r²SCAN with hybrid band edges predicts that Hf2Sc2O7 on a 4H-SiC substrate (remark: a learned potential made the glass) has a VBO (4H-SiC relative to Hf2Sc2O7) of 2.083 eV.
r²SCAN with HSE06 band edges predicts that the HfO2–crystalline Pt3Ti interface, with 7 O/nm² at the interface (remark: a learned potential made the glass; doubtful) has a hole barrier height of 2.786 eV.
r²SCAN with HSE06 band edges predicts that the ZrO2–crystalline Ag3Ta interface, with 7 O/nm² at the interface (remark: a learned potential made the glass; doubtful) has a hole barrier height of 3.037 eV.
r²SCAN with HSE06 band edges predicts that the HfO2–crystalline Ti3HfN4 interface, with 7 O/nm² at the interface (remark: a learned potential made the glass; doubtful) has a hole barrier height of 2.938 eV.